Task: estimate the DFT-HSE06 result for a fluorine-on-nitrogen substitution (FN) in GaN (most stable geometry for each charge state) (remark: not checked against measurements).
Answer: relaxation volume (charge state +2, electron reservoir at the VBM) 6.9 Å3, charge-state +2 relaxation volume, Fermi level pinned to the conduction band edge 19.1 Å3, change in formation energy per unit tensile biaxial strain in the (001) plane for charge state +2 with the Fermi level at the valence band maximum -185 meV/% and dE^f/dε under [100] uniaxial tension, charge state +2, EF = EV -63 meV/%

Q: What does DFT-HSE06 give for the zinc–vacancy pair (VSi–ZnSi) in Si (most stable geometry for each charge state)?
A: The Ω_rel at q = 0 is -23.6 Å3, the slope of the defect formation energy versus biaxial strain in the (001) plane (tensile positive) for charge state 0 is 182 meV/%, the minimum ∂E_form/∂ε over orientations, uniaxial tension along [110] with lateral relaxation, charge state 0 is 45 meV/% and the dE_f/dε for uniaxial stress ∥ [110] (ε > 0 in tension, q = 0, max. over orientations) is 125 meV/%.

Q: What does DFT-r2SCAN give for migration of the hydrogen interstitial in TiAl3 (space group I4/mmm, No. 139) (at the energy maximum along the (001) in-plane migration path, 2 Al and 1 Ti around H) (remark: rough, from a coarse k-mesh)?
A: The trace of the relaxation volume tensor is 2.1 Å3.

Q: What does DFT-PBEsol give for interstitial boron (B_i) in InGaZnO4 (space group P2/m, No. 10) (no cation disorder, lowest-energy geometry found on the diffusion pathway) (remark: a rival form or path lies close; not checked against measurements)?
A: The relaxation volume (charge state +3, electron reservoir at the VBM) is 19.2 Å3 and the charge-state +3 relaxation volume, Fermi level pinned to the conduction band edge is 29.1 Å3.

Q: What does DFT-r2SCAN give for a copper antisite on the aluminum site (CuAl) in Cu2Al3 (space group P-3m1, No. 164) (2d Wyckoff site of Al)?
A: The defect relaxation volume (180-site supercell) is -4.4 Å3, the separation between the defect atom and its nearest Cu neighbour is 2.52 Å and the QTAIM charge of the Cu defect atom is -0.32 e.

Q: What does DFT-PBEsol give for a lithium-on-aluminum substitution (LiAl) in B2 RuAl (space group Pm-3m, No. 221) (remark: not checked against measurements)?
A: The trace of the relaxation volume tensor is -1.6 Å3, the strain derivative of the formation energy under tensile biaxial strain in the (001) plane is 23 meV/% and the strain derivative of the defect formation energy under uniaxial tension along [100] is 8 meV/%.

Q: What does DFT-r2SCAN give for a vacancy of O next to interstitial H in monoclinic HfO2 (space group P21/c) (in its lowest form at each charge) (remark: not checked against measurements)?
A: The relaxation volume (charge state -1, electron reservoir at the VBM) is 1.6 Å3, the charge-state -1 relaxation volume, Fermi level pinned to the conduction band edge is 0.8 Å3, the change in formation energy per unit tensile biaxial strain in the (001) plane for charge state -1 with the Fermi level at the valence band maximum is -56 meV/% and the dE^f/dε under [100] uniaxial tension, charge state -1, EF = EV is -76 meV/%.

Q: What does DFT-r2SCAN give for Al on Si's site in NbSi2 (space group P6222)?
A: The defect relaxation volume (243-site supercell) is 3.0 Å3, the separation between the defect atom and its nearest Si neighbour is 2.57 Å and the QTAIM charge of the Al defect atom is 1.25 e.

Task: estimate the DFT-r2SCAN result for a manganese-on-yttrium substitution in cubic Y₂O₃ (space group Ia3̄) (ground-state configuration in each charge state) (remark: not checked against measurements).
Answer: relaxation volume (charge state +1, electron reservoir at the VBM) -17.9 Å3 and charge-state +1 relaxation volume, Fermi level pinned to the conduction band edge -13.6 Å3

Task: estimate the DFT-r2SCAN result for a pair made of an oxygen-on-phosphorus substitution and an oxygen-on-phosphorus substitution (OP–OP) in InP (most stable geometry for each charge state).
Answer: Ω_rel at q = 0 -35.9 Å3, (dE_f/dε_∥)_min over orientations, (001) biaxial strain, tension positive, q = 0 122 meV/%, maximum dE_f/dε over defect orientations for biaxial tensile strain in the (001) plane, charge state 0 147 meV/%, minimum ∂E_form/∂ε over orientations, uniaxial tension along [110] with lateral relaxation, charge state 0 5 meV/% and dE_f/dε for uniaxial stress ∥ [110] (ε > 0 in tension, q = 0, max. over orientations) 116 meV/%

Task: estimate the DD-r2SCAN result for fluorine on a lattice site (FC) in diamond (C) (most stable geometry for each charge state).
Answer: relaxation volume (charge state -1, electron reservoir at the VBM) 7.2 Å3, charge-state -1 relaxation volume, Fermi level pinned to the conduction band edge 6.4 Å3, change in formation energy per unit tensile biaxial strain in the (001) plane for charge state -1 with the Fermi level at the valence band maximum -378 meV/%, lowest slope of formation energy vs. tensile strain among defect orientations, uniaxial stress along [110], charge -1, Fermi level at the valence band maximum -242 meV/% and max. dE_f/dε over orientations (uniaxial stress ∥ [110], tensile ε > 0, q = -1, EF = E_VBM) -132 meV/%

Q: What does DFT-r2SCAN give for a vacancy of O next to interstitial H in monoclinic ZrO2 (space group P21/c) (in its lowest form at each charge) (remark: not checked against measurements)?
A: The relaxation volume (charge state -2, electron reservoir at the VBM) is 4.0 Å3 and the charge-state -2 relaxation volume, Fermi level pinned to the conduction band edge is 3.8 Å3.

Q: What does DFT-r2SCAN give for a native silicon interstitial (Si_i) in 4H-SiC (most stable geometry for each charge state) (remark: not checked against measurements)?
A: The Ω_rel at q = 0 is 15.4 Å3, the slope of the defect formation energy versus biaxial strain in the (001) plane (tensile positive) for charge state 0 is -247 meV/%, the minimum ∂E_form/∂ε over orientations, uniaxial tension along [100] with lateral relaxation, charge state 0 is -139 meV/% and the dE_f/dε for uniaxial stress ∥ [100] (ε > 0 in tension, q = 0, max. over orientations) is -20 meV/%.

Q: What does DFT-r2SCAN give for N on O's site next to a vacancy of O in HfZrO4 (space group Pc) (an ordered alloy, in its lowest form at each charge) (remark: not checked against measurements)?
A: The relaxation volume (charge state +1, electron reservoir at the VBM) is 1.7 Å3, the charge-state +1 relaxation volume, Fermi level pinned to the conduction band edge is 3.8 Å3, the change in formation energy per unit tensile biaxial strain in the (001) plane for charge state +1 with the Fermi level at the valence band maximum is 29 meV/% and the dE^f/dε under [100] uniaxial tension, charge state +1, EF = EV is 9 meV/%.

Task: estimate the RPBE result for interstitial C in rock-salt TiN (space group Fm-3m) (in the lowest form on its migration path) (remark: not checked against measurements).
Answer: trace of the relaxation volume tensor 12.0 Å3

Q: What does RPBE give for Zr on Ag's site next to a vacancy of Ag in Ag (space group Fm-3m) (in the lowest form on its migration path) (remark: a rival form or path lies close; the same calculation in PBEsol missed its lab check)?
A: The trace of the relaxation volume tensor is -0.3 Å3.